{"compound": "tetragonal Zr2Ta2Rh(110) surface", "space_group": "I4/mmm, tetragonal", "system": "9.4 Å film", "method": "DFT-HSE06", "work function Φ [eV]": 4.26}
{"compound": "Mg3Ag2Ga4Al2", "space_group": "P-3m1", "system": "(10-10) surface, 7.6 Å film", "method": "DFT-PBEsol", "work function Φ [eV]": 4.35}
{"compound": "MgY3N", "system": "(10-10) film, about 8 Å thick ({211} on the underlying cubic axes), with La for the outermost Y", "method": "DFT-HSE06", "remark": "doubtful: this k-mesh is coarse for a metal", "work function Φ [eV]": 2.51}
{"compound": "Ti2Si", "space_group": "P-62m", "system": "(10-10) surface, 11.8 Å film", "method": "GAM", "work function Φ [eV]": 3.79}
{"compound": "Sb5Se8", "space_group": "F-43m", "system": "(001) surface, 17.5 Å film", "method": "TM", "remark": "doubtful: the cells may differ in a second way, such as a distortion that only some of them made, so their differences needn't come from the stated change", "work function Φ [eV]": 4.61}
{"compound": "Pt2AgCu4", "space_group": "R3m", "system": "(11-20) surface, 4.0 Å film", "method": "DFT-HSE06", "work function Φ [eV]": 4.67}
{"compound": "AuIn2", "space_group": "Fm-3m", "system": "(311) surface, 11.8 Å film", "method": "DFT-r2SCAN", "work function Φ [eV]": 4.37}
{"compound": "tetragonal ZrIn2(001) surface", "space_group": "I4_1/amd, tetragonal", "system": "13.6 Å film", "method": "MVS", "work function Φ [eV]": 3.88}
{"compound": "trigonal Ni2InGa2(0001) surface", "space_group": "P-3m1, trigonal", "system": "9.7 Å film", "method": "DFT-r2SCAN", "work function Φ [eV]": 4.66}
{"compound": "hexagonal AuIn(10-10) surface", "space_group": "P6_3/mmc, hexagonal", "system": "11.2 Å film", "method": "r2SCAN+SOC", "work function Φ [eV]": 4.09}
{"compound": "rhombohedral NbV2C2(11-20) surface", "space_group": "R-3m, rhombohedral", "system": "7.5 Å film", "method": "DFT-PBEsol", "work function Φ [eV]": 3.73}
{"compound": "Ir3Ni", "system": "(100) film, about 8 Å thick, with Pt for the outermost Ir", "method": "DFT-r2SCAN", "remark": "doubtful", "work function Φ [eV]": 5.32}
{"compound": "monoclinic SrTcO3(001) surface", "space_group": "C2/m, monoclinic", "system": "12.3 Å film", "method": "r2SCAN+D3(BJ)-ATM", "work function Φ [eV]": 3.86}
{"compound": "Cu5Al", "system": "(10-10) film, about 8 Å thick ({11-20} on the underlying hexagonal axes), with Ag for the outermost Cu", "method": "SOGGA", "work function Φ [eV]": 4.22}
{"compound": "RhBi2", "space_group": "P21/c", "system": "(010) surface, 13.6 Å film", "method": "HSEsol+SOC", "remark": "doubtful: this k-mesh is coarse for a metal", "work function Φ [eV]": 4.29}
{"compound": "rhombohedral Ta5Nb2Co6(10-11) surface", "space_group": "R-3m, rhombohedral", "system": "8.4 Å film", "method": "DFT-PBEsol", "work function Φ [eV]": 4.34}